DFT results

HSE06 predicts that Ag<sub>2</sub>MgGeO<sub>4</sub> [I-4, #82] (temperature: 300) has a largest principal value of the lattice thermal conductivity tensor at room temperature (HSE06, phonon BTE) of 1.07 W/(m K), a direction-averaged LTC in the isotopically pure limit at room temperature (phonon BTE at the HSE06 level) of 1.02 W/(m K), a four-phonon scattering fraction for heat-carrying phonons at room temperature (BTE, HSE06) of 37.0 %, a MFP below which phonons contribute 50% of κ<sub>lat</sub> at room temperature (HSE06, BTE) of 2.9 nm, a BTE-calculated a-axis lattice thermal conductivity κ<sub>L</sub> at room temperature at the HSE06 level of 1.07 W/(m K) and a b-axis lattice thermal conductivity at room temperature (HSE06, phonon BTE) of 1.07 W/(m K).
HSE06 gives Li<sub>2</sub>CuSb [F-43m, #216] (temperature: 300) a largest principal value of the lattice thermal conductivity tensor at room temperature (HSE06, phonon BTE) of 3.56 W/(m K), a direction-averaged LTC in the isotopically pure limit at room temperature (phonon BTE at the HSE06 level) of 3.60 W/(m K), a four-phonon scattering fraction for heat-carrying phonons at room temperature (BTE, HSE06) of 25.8 %, a MFP below which phonons contribute 50% of κ<sub>lat</sub> at room temperature (HSE06, BTE) of 9.9 nm, a BTE-calculated a-axis lattice thermal conductivity κ<sub>L</sub> at room temperature at the HSE06 level of 3.56 W/(m K) and a b-axis lattice thermal conductivity at room temperature (HSE06, phonon BTE) of 3.56 W/(m K).
HSE06 gives NbBO4 [I41/amd] (temperature: 300) a largest principal value of the lattice thermal conductivity tensor at room temperature (HSE06, phonon BTE) of 49.72 W/(m K), a direction-averaged LTC in the isotopically pure limit at room temperature (phonon BTE at the HSE06 level) of 40.81 W/(m K), a four-phonon scattering fraction for heat-carrying phonons at room temperature (BTE, HSE06) of 2.3 %, a MFP below which phonons contribute 50% of κ<sub>lat</sub> at room temperature (HSE06, BTE) of 109.2 nm, a BTE-calculated a-axis lattice thermal conductivity κ<sub>L</sub> at room temperature at the HSE06 level of 36.07 W/(m K) and a b-axis lattice thermal conductivity at room temperature (HSE06, phonon BTE) of 36.07 W/(m K).
HSE06 gives CaCo2O4 [Pnma] a largest principal value of the lattice thermal conductivity tensor at room temperature (HSE06, phonon BTE) of 52.12 W/(m K).
HSE06 gives wurtsalt ZnZrN2 [P3m1] a largest principal value of the lattice thermal conductivity tensor at room temperature (HSE06, phonon BTE) of 9.47 W/(m K) and a Δκ<sub>L</sub>/κ<sub>L</sub> from natural to isotopically pure composition (HSE06, 300 K) of 2.41 %.
HSE06 predicts that SnGe<sub>2</sub>Si [I-42d, #122] has a largest principal value of the lattice thermal conductivity tensor at room temperature (HSE06, phonon BTE) of 31.35 W/(m K) and a Δκ<sub>L</sub>/κ<sub>L</sub> from natural to isotopically pure composition (HSE06, 300 K) of 14.5 %.
HSE06 predicts that CuIn<sub>2</sub>AsS<sub>2</sub> [I-4m2, #119] (temperature: 300) has a largest principal value of the lattice thermal conductivity tensor at room temperature (HSE06, phonon BTE) of 6.89 W/(m K), a direction-averaged LTC in the isotopically pure limit at room temperature (phonon BTE at the HSE06 level) of 6.51 W/(m K), a four-phonon scattering fraction for heat-carrying phonons at room temperature (BTE, HSE06) of 18.4 %, a MFP below which phonons contribute 50% of κ<sub>lat</sub> at room temperature (HSE06, BTE) of 165.9 nm, a BTE-calculated a-axis lattice thermal conductivity κ<sub>L</sub> at room temperature at the HSE06 level of 6.89 W/(m K) and a b-axis lattice thermal conductivity at room temperature (HSE06, phonon BTE) of 6.89 W/(m K).
HSE06 predicts that Ga4GeSb2Te [I-4] (temperature: 300) has a largest principal value of the lattice thermal conductivity tensor at room temperature (HSE06, phonon BTE) of 13.47 W/(m K), a direction-averaged LTC in the isotopically pure limit at room temperature (phonon BTE at the HSE06 level) of 12.97 W/(m K), a four-phonon scattering fraction for heat-carrying phonons at room temperature (BTE, HSE06) of 9.0 %, a MFP below which phonons contribute 50% of κ<sub>lat</sub> at room temperature (HSE06, BTE) of 130.4 nm, a BTE-calculated a-axis lattice thermal conductivity κ<sub>L</sub> at room temperature at the HSE06 level of 13.47 W/(m K) and a b-axis lattice thermal conductivity at room temperature (HSE06, phonon BTE) of 13.47 W/(m K).
HSE06 predicts that BaSc2F8 [C2/m] (temperature: 300) has a largest principal value of the lattice thermal conductivity tensor at room temperature (HSE06, phonon BTE) of 2.94 W/(m K), a direction-averaged LTC in the isotopically pure limit at room temperature (phonon BTE at the HSE06 level) of 2.47 W/(m K), a four-phonon scattering fraction for heat-carrying phonons at room temperature (BTE, HSE06) of 8.0 %, a MFP below which phonons contribute 50% of κ<sub>lat</sub> at room temperature (HSE06, BTE) of 5.2 nm, a BTE-calculated a-axis lattice thermal conductivity κ<sub>L</sub> at room temperature at the HSE06 level of 2.64 W/(m K) and a b-axis lattice thermal conductivity at room temperature (HSE06, phonon BTE) of 2.07 W/(m K).
HSE06 gives monazite-type strontium selenate a largest principal value of the lattice thermal conductivity tensor at room temperature (HSE06, phonon BTE) of 1.46 W/(m K).
HSE06 predicts that YMnFeO<sub>5</sub> [Pbam, #55] (temperature: 300) (remark: without scattering by spins) has a largest principal value of the lattice thermal conductivity tensor at room temperature (HSE06, phonon BTE) of 10.61 W/(m K), a direction-averaged LTC in the isotopically pure limit at room temperature (phonon BTE at the HSE06 level) of 8.76 W/(m K), a BTE-calculated a-axis lattice thermal conductivity κ<sub>L</sub> at room temperature at the HSE06 level of 6.12 W/(m K), a b-axis lattice thermal conductivity at room temperature (HSE06, phonon BTE) of 9.41 W/(m K) and a lattice thermal conductivity along the c axis at room temperature (BTE, HSE06) of 10.61 W/(m K).
HSE06 gives CuCd<sub>2</sub>AlTe<sub>4</sub> [I-4, #82] (temperature: 300) a largest principal value of the lattice thermal conductivity tensor at room temperature (HSE06, phonon BTE) of 4.94 W/(m K), a direction-averaged LTC in the isotopically pure limit at room temperature (phonon BTE at the HSE06 level) of 4.84 W/(m K), a four-phonon scattering fraction for heat-carrying phonons at room temperature (BTE, HSE06) of 17.0 %, a MFP below which phonons contribute 50% of κ<sub>lat</sub> at room temperature (HSE06, BTE) of 154.7 nm, a BTE-calculated a-axis lattice thermal conductivity κ<sub>L</sub> at room temperature at the HSE06 level of 4.94 W/(m K) and a b-axis lattice thermal conductivity at room temperature (HSE06, phonon BTE) of 4.94 W/(m K).